Simulation summary

## melt-quenched amorphous Se0.52Sb0.2Ge0.17As0.11
r2SCAN+D3 results
remark: a learned potential made the glass
formation energy: -0.124 eV/atom

## melt-quenched amorphous aluminum silicon lanthanum oxynitride (Si/(Al+Si+La) = 0.36, La/(Al+Si+La) = 0.09, N/(N+O) = 0.38)
r2SCAN meta-GGA results
remark: a learned potential made the glass
formation energy: -2.353 eV/atom

## melt-quenched amorphous silicon oxynitride (N/(N+O) = 0.4)
r2SCAN meta-GGA results
remark: a learned potential made the glass
formation energy: -2.04 eV/atom

## amorphous As24Ga11.5Te39.3S25.2
r2SCAN+D3 results
remark: a learned potential made the glass
formation energy: -0.127 eV/atom

## melt-quenched amorphous silicon titanium oxynitride (Ti/(Si+Ti) = 0.06, N/(N+O) = 0.37)
r2SCAN meta-GGA results
remark: a learned potential made the glass
formation energy: -2.135 eV/atom

## amorphous Si44Y33La16Sc7 oxide
r2SCAN meta-GGA results
remark: a learned potential made the glass
formation energy: -3.409 eV/atom

## melt-quenched amorphous aluminum silicon scandium oxynitride (Si/(Al+Si+Sc) = 0.35, Sc/(Al+Si+Sc) = 0.29, N/(N+O) = 0.21)
r2SCAN meta-GGA results
remark: a learned potential made the glass
formation energy: -2.772 eV/atom

## melt-quenched amorphous Te0.53As0.47
r2SCAN+D3 results
remark: a learned potential made the glass
formation energy: 0.117 eV/atom